Calculated properties

Q: What does r2SCAN give for orthorhombic AuVNb (Fmm2, no. 42)?
A: The total magnetic moment per atom is 0.00 μ_B/atom.